Computed values

Within r²SCAN+U, triclinic HgMn₆O₁₃ [P-1, No. 2] is found to have a cell volume per atom of 12.3 A^3/atom.